O vacancy near the amorphous Al$_{2}$O$_{3}$/amorphous SiO$_{2}$ interface, 4.4 Å into the amorphous Al2O3 from interface 1, at a site bonded to 3 Al by TASK (remark: one site in one model; not converged with the cell's size; a lower structure may be missing; the same calculation in HSE06 missed its lab check) -> trap energy E$_{T}$ − E$_{V}$ for the +2/0 transition, with respect to the a-Al$_{2}$O$_{3}$ valence band 3.22 eV